Computed values

Formula	Case	Functional	Remark	Result
amorphous In-Zn mixed oxide with a molar In-to-Zn ratio of 5:1	O atom (bonded to 4 In; 3.02 Å from the defect) at interstitial H (charge -1; as a hydroxyl; nearest metals Zn at 2.4 Å, In at 2.6 Å, In at 2.6 Å, In at 2.7 Å and In at 2.9 Å)	LAK on r2SCAN geometries	such values missed their lab check; a learned potential made the glass; metals trap two of the electrons, and in HSE06 such forms are almost never as stable as charge +1; includes a lasting rearrangement of the glass	¹⁷O quadrupole coupling C_Q (eQV_zz/h) 2.43 MHz
amorphous Ga-Zn mixed oxide with a molar Ga-to-Zn ratio of 1:1	O atom (bonded to 2 Ga and 1 Zn at 1.80 to 2.02 Å), defect-free, quenched sample 6	r2SCAN with semicore states	such values missed their lab check; a learned potential made the glass; the sign means little, as η is near 1	¹⁷O quadrupole coupling C_Q (eQV_zz/h) 4.38 MHz
amorphous phase of InGaZnO4 (3 K/ps quench)	O atom (bonded to 2 Ga and 1 Zn; 3.95 Å from the defect) at an O vacancy (charge 0; the missing O was bonded to 2 In and 2 Zn; nearest metals In at 1.9 Å, In at 1.9 Å, Zn at 2.2 Å, Zn at 2.3 Å and Ga at 3.4 Å)	LAK on r2SCAN geometries	such values missed their lab check; a learned potential made the glass	¹⁷O quadrupole coupling C_Q (eQV_zz/h) 4.57 MHz
amorphous In-Ga-Zn oxide (In:Ga:Zn = 3:2:1)	O atom (bonded to 1 In, 2 Ga and 1 Zn; 3.04 Å from the defect) at an O vacancy with one H 2.8 Å away (charge -1; as H on metal; the missing O was bonded to 4 In; the metals nearest to the vacant site are In at 1.7 Å, In at 2.0 Å, In at 2.2 Å, In at 2.4 Å and Ga at 3.4 Å)	HSE06 on r2SCAN geometries	such values missed their lab check; a learned potential made the glass; it may ionize in a larger cell; metals trap two of the electrons, and in HSE06 such forms are almost never as stable as charge +1	¹⁷O quadrupole coupling C_Q (eQV_zz/h) -2.92 MHz
amorphous In-Ga mixed oxide with a molar In-to-Ga ratio of 1:5	O atom (bonded to 3 Ga at 1.85 to 1.87 Å), defect-free, quenched sample 5	LAK on r2SCAN geometries	such values missed their lab check; a learned potential made the glass	¹⁷O quadrupole coupling C_Q (eQV_zz/h) 5.66 MHz
amorphous indium gallium zinc oxide with an atomic ratio of In:Ga:Zn = 1:4:1	O atom (bonded to 1 In and 2 Ga; 2.98 Å from the defect) at interstitial H (charge -1; as H on metal; nearest metals Ga at 1.8 Å, In at 1.9 Å, Ga at 2.2 Å, Ga at 3.2 Å and Ga at 3.3 Å)	r2SCAN meta-GGA	such values missed their lab check; a learned potential made the glass; usually not the lowest form at this charge; includes a lasting rearrangement of the glass	¹⁷O quadrupole coupling C_Q (eQV_zz/h) -5.90 MHz; η (EFG) 0.75
amorphous In-Ga-Zn oxide (In:Ga:Zn = 3:1:1)	O atom (bonded to 2 In and 2 Ga; to 1 In and 2 Ga without the defect; 2.76 Å from the defect) at an O vacancy with one H 2.8 Å away (charge -1; as H on metal; the missing O was bonded to 3 In; the metals nearest to the vacant site are In at 1.6 Å, In at 1.8 Å, In at 2.3 Å, In at 3.2 Å and Ga at 3.6 Å)	r2SCAN meta-GGA	such values missed their lab check; a learned potential made the glass; it may ionize in a larger cell; metals trap two of the electrons, and in HSE06 such forms are almost never as stable as charge +1	¹⁷O quadrupole coupling C_Q (eQV_zz/h) 2.86 MHz; η (EFG) 0.87
amorphous indium gallium zinc oxide with an atomic ratio of In:Ga:Zn = 2:1:3	O atom (bonded to 1 In, 1 Ga and 2 Zn; 2.75 Å from the defect) at an O vacancy (charge +2; the missing O was bonded to 2 In and 1 Zn; nearest metals In at 2.3 Å, In at 2.5 Å, Zn at 2.8 Å, Ga at 2.9 Å and Ga at 3.0 Å)	HSE06 on r2SCAN geometries	such values missed their lab check; a learned potential made the glass	¹⁷O quadrupole coupling C_Q (eQV_zz/h) -4.54 MHz